r2SCAN+rVV10 run on Cr3Sn intermetallic (space group Pm-3n, cubic) finished: atomic volume = 13 Å³/atom
r2SCAN+rVV10 run on Ta6CrRu intermetallic (space group I4/mmm, tetragonal) finished: atomic volume = 16 Å³/atom
HISS run on Ca3S5O (space group Imm2, orthorhombic) finished: atomic volume = 22 Å³/atom
PBEsol run on thallium mercury indium bromide (TlHgInBr6) (space group P312, trigonal) finished: atomic volume = 34 Å³/atom